Task: estimate the DFT (r2SCAN) result for VRuRh6Ir (space group Fmm2).
Answer: theoretical density 13.00 g/cm³, energy above the convex hull of competing phases 35 meV/atom, E_coh 5.82 eV/atom and N(EF) 0.94 per eV per atom

Task: estimate the DFT (r2SCAN) result for In4Sc2Na3K3O12 (space group C2/m, #12).
Answer: calculated E_gap 3.3 eV

Task: estimate the DFT (r2SCAN) result for Tl2GeTa2O12BAs (space group P212121, #19).
Answer: heat of formation -2.2 eV/atom

Task: estimate the r²SCAN+rVV10 result for the (001) surface of Ag2AuTaTe4 (space group P-42m).
Answer: surface energy 0.4 J/m²